Simulation summary

Crystal & Symmetry & Case & Functional & Remark & Result \\
\hline
α-MoSi$_{2}$ & - & (110) surface plane, 9.1 Å film & DFT (PBE) & - & density of states within about 0.2 eV of the Fermi level 0.446 states/eV per atom \\
tetragonal LaIrP & I4$_{1}$md & (110) surface plane, 5.8 Å film & DFT (r2SCAN) & - & density of states within about 0.2 eV of the Fermi level 0.425 states/eV per atom \\
zinc-blende InBi & - & - & DFT (LDA) & doubtful & density of states within about 0.2 eV of the Fermi level 0.073 states/eV per atom \\
LaC$_{2}$ & - & (110) slab, about 14 Å thick, with Y for the outermost La & DFT (PBE) & - & density of states within about 0.2 eV of the Fermi level 0.324 states/eV per atom \\
beta-Sn & I4$_{1}$/amd & (001) surface plane, 8.7 Å film & DFT (r2SCAN) & doubtful & density of states within about 0.2 eV of the Fermi level 0.449 states/eV per atom \\
WGeSi & I4mm & (110) surface, 11.5 Å film & DFT (PBEsol) & - & density of states within about 0.2 eV of the Fermi level 0.613 states/eV per atom \\
orthorhombic IrNiGe$_{2}$ & Pmn2$_{1}$ & - & DFT (LDA) & - & density of states within about 0.2 eV of the Fermi level 0.200 states/eV per atom \\
orthorhombic LaTiSi$_{2}$ & Pmn2$_{1}$ & (110) surface plane, 10.1 Å film & DFT (PBEsol) & - & density of states within about 0.2 eV of the Fermi level 0.775 states/eV per atom \\
cubic NdB$_{6}$ & Pm$\bar{3}$m & (110) surface plane, 5.8 Å film & DFT (r2SCAN) & - & density of states within about 0.2 eV of the Fermi level 0.394 states/eV per atom; spin polarisation near the Fermi level 60.38 %; largest spin moment on one atom 3.298 μB \\
orthorhombic NiGe & Pnma & - & r2SCAN+rVV10 & - & density of states within about 0.2 eV of the Fermi level 0.304 states/eV per atom \\
tetragonal CoPtNi & P4/nmm & - & DFT (PBEsol) & - & density of states within about 0.2 eV of the Fermi level 1.236 states/eV per atom; spin polarisation near the Fermi level -63.46 %; largest spin moment on one atom 1.748 μB \\
ZrN & P63/mmc & (10-10) surface, 5.5 Å film & DFT (PBE) & - & density of states within about 0.2 eV of the Fermi level 0.239 states/eV per atom \\
cubic OsRhAl$_{2}$ & Fm$\bar{3}$m & (110) surface plane, 16.9 Å film & DFT (PBE) & doubtful & density of states within about 0.2 eV of the Fermi level 0.453 states/eV per atom \\
orthorhombic TiNbB$_{2}$ & Amm2 & - & DFT (LDA) & - & density of states within about 0.2 eV of the Fermi level 0.413 states/eV per atom; mean Fermi velocity 4.285 10⁵ m/s \\
KTl2Bi & Fm-3m & (110) surface, 5.8 Å film & DFT (PBE) & doubtful & density of states within about 0.2 eV of the Fermi level 0.225 states/eV per atom \\
tetragonal V$_{2}$MnFe & P4/mmm & - & DFT (PBEsol) & - & density of states within about 0.2 eV of the Fermi level 0.903 states/eV per atom; mean Fermi velocity 2.578 10⁵ m/s; spin polarisation near the Fermi level 45.78 %; largest spin moment on one atom 0.674 μB \\
MoGe2 & - & (001) film, about 12 Å thick, with Si for the outermost Ge & DFT (r2SCAN) & - & density of states within about 0.2 eV of the Fermi level 0.414 states/eV per atom \\
rock-salt ScSe & Fm-3m & - & DFT (PBE) & - & density of states within about 0.2 eV of the Fermi level 0.633 states/eV per atom; mean Fermi velocity 6.331 10⁵ m/s \\
hexagonal NiSe & P6$_{3}$/mmc & (10$\bar{1}$0) surface plane, 9.4 Å film & PW91 & - & density of states within about 0.2 eV of the Fermi level 0.769 states/eV per atom \\
rhombohedral RuIr & R$\bar{3}$m & - & DFT (PBE) & - & density of states within about 0.2 eV of the Fermi level 0.966 states/eV per atom; mean Fermi velocity 6.198 10⁵ m/s \\
monoclinic ScNbSe$_{4}$ & P2/m & - & DFT (r2SCAN) & - & density of states within about 0.2 eV of the Fermi level 0.173 states/eV per atom \\
tetragonal WMoGe$_{2}$Si$_{2}$ & P4mm & (110) surface plane, 4.6 Å film & DFT (r2SCAN) & - & density of states within about 0.2 eV of the Fermi level 0.734 states/eV per atom \\
LiPd$_{2}$Sn & - & (110) slab, about 9 Å thick & DFT (PBE) & doubtful & density of states within about 0.2 eV of the Fermi level 0.341 states/eV per atom \\
monoclinic ordered Zr$_{0.6}$Ti$_{0.4}$N & C2/m & (100) surface plane, 14.2 Å film & DFT (PBE) & - & density of states within about 0.2 eV of the Fermi level 0.478 states/eV per atom \\
monoclinic AuCuAl$_{2}$ & P2$_{1}$/m & - & DFT (PBEsol) & - & density of states within about 0.2 eV of the Fermi level 0.230 states/eV per atom \\
monoclinic AlCu & P2$_{1}$/m & (010) surface plane, 6.8 Å film & DFT (PBEsol) & doubtful & density of states within about 0.2 eV of the Fermi level 0.373 states/eV per atom \\
CoNiB & Fmmm & (110) surface, 3.6 Å film & DFT (PBEsol) & - & density of states within about 0.2 eV of the Fermi level 1.091 states/eV per atom; spin polarisation near the Fermi level -56.39 %; largest spin moment on one atom 1.180 μB \\
monoclinic PtNiGeSi & P2$_{1}$/m & (010) surface plane, 3.5 Å film & DFT (PBEsol) & - & density of states within about 0.2 eV of the Fermi level 0.383 states/eV per atom \\
L10 NiPt & - & (110) surface plane, 7.7 Å film & DFT (PBE) & - & density of states within about 0.2 eV of the Fermi level 1.626 states/eV per atom; spin polarisation near the Fermi level -54.31 %; largest spin moment on one atom 0.798 μB \\
hexagonal close-packed Zr & - & (0001) surface plane, 10.3 Å film & DFT (PBEsol) & - & density of states within about 0.2 eV of the Fermi level 1.540 states/eV per atom \\
fcc Pd & - & (111) surface plane, 6.7 Å film & DFT (PBE) & - & density of states within about 0.2 eV of the Fermi level 2.541 states/eV per atom \\
orthorhombic WTiO$_{4}$ & Cmmm & (010) surface plane, 3.5 Å film & DFT (LDA) & - & density of states within about 0.2 eV of the Fermi level 0.785 states/eV per atom \\